Crystal & Case & Functional & Remark & Stable charge state for E_F from E_V to E_C in Si₀.₇₅Ge₀.₂₅ [e] \\
\hline
O interstitial at the SiO₂/Si₀.₇₅Ge₀.₂₅(001) interface (Si₀.₇₅Ge₀.₂₅ strained to Si) & 0.1 Å into the Si₀.₇₅Ge₀.₂₅ from interface 1, 2 Si neighbours at charge 0, 2 Si at charge -2 & TASK & one site in one model; shallow levels aren't counted & 0.00 \\
V_O near the interface of HfO₂/SiO₂ on Si₀.₇₅Ge₀.₂₅(001) pseudomorphically strained to Si & 1.3 Å into amorphous SiO₂ from interface 1, the upper Si₀.₇₅Ge₀.₂₅(001) face against SiO₂, site bonded to 2 Si & HISS & one site in one model; shallow levels aren't counted & 0.00 \\